First-principles data

We ran r2SCAN meta-GGA on Mo5Ru3Ni2 in Cm (at 7.5 GPa) and found that its largest Ni–ligand distance in the first coordination shell is 2.917 Å and its (V − V0)/V0 is -2.577 %.
We ran DFT (PBEsol) on BFeNi2 in Pnma (+1% isotropic strain within the (001) plane) and found that its largest Ni–ligand distance in the first coordination shell is 2.017 Å and its relative change in the (001) interplanar spacing is -0.928 %.
When Mn7Ni in Pmmm (+1.5% isotropic strain within the (001) plane) is calculated with DFT (PBEsol) (remark: doubtful), the largest Ni–ligand distance in the first coordination shell is 2.509 Å and the relative change in the (001) interplanar spacing is -1.350 %.
When CoGe3Ni3Zr2 in Amm2 (+1% isotropic strain within the (001) plane) is calculated with r2SCAN meta-GGA, the largest Ni–ligand distance in the first coordination shell is 2.925 Å and the relative change in the (001) interplanar spacing is -0.730 %.
When CoNiSe8V4 in P-1 (at 5 GPa) is calculated with r2SCAN meta-GGA, the largest Ni–ligand distance in the first coordination shell is 2.471 Å and the (V − V0)/V0 is -4.732 %.
When CuNiRu in Imm2 (at 10 GPa) is calculated with r2SCAN meta-GGA, the largest Ni–ligand distance in the first coordination shell is 2.600 Å and the (V − V0)/V0 is -3.865 %.
We ran r2SCAN+rVV10 on C10H24N2NiO6 in C2 (at 2 GPa) and found that its largest Ni–ligand distance in the first coordination shell is 2.070 Å.
We ran r2SCAN meta-GGA on HfNi3P4PdTi2 in Pm (at 6 GPa) and found that its largest Ni–ligand distance in the first coordination shell is 2.857 Å and its (V − V0)/V0 is -3.245 %.
We ran r2SCAN meta-GGA on CoNiRu2Si4 in Cmmm (+1.5% isotropic strain within the (010) plane) and found that its largest Ni–ligand distance in the first coordination shell is 2.493 Å and its relative change in the (010) interplanar spacing is -1.950 %.
We ran DFT (PBEsol) on Fe2Mn3Ni2 in Imm2 (at 5 GPa) (remark: doubtful) and found that its largest Ni–ligand distance in the first coordination shell is 2.480 Å and its (V − V0)/V0 is -2.461 %.
We ran r2SCAN meta-GGA on Cu2NiTi in P21/m (-0.5% isotropic strain within the (001) plane) and found that its largest Ni–ligand distance in the first coordination shell is 2.803 Å and its relative change in the (001) interplanar spacing is 0.428 %.
We ran r2SCAN meta-GGA on Ge2IrNi3Si2 in Pm (uniaxial strain ∥ [001]: +2.4%) and found that its largest Ni–ligand distance in the first coordination shell is 2.904 Å and its mean lateral strain ε_lat is -0.736 %.